Calculations on a (010)-oriented surface of ZnGePAs (Cc) (film 3.9 angstroms in thickness) with r2SCAN yield a surface energy of 0.64 J/m².
With r2SCAN, we obtain for cobalt replacing manganese in Y3Mn2Ni7 (C2/m) (1-in-6 replacement) a substitution energy E_sub of 0.31 eV.
With r2SCAN, we obtain for Na5HCl3F (Cm) (remark: doubtful) a hole effective mass (harmonic mean over directions) of 4.066 m_e.
With HSE06, we obtain for a (100)-oriented surface of Ca2Al3 (Fdd2) (film 5.1 angstroms in thickness) a workfunction of 2.71 eV.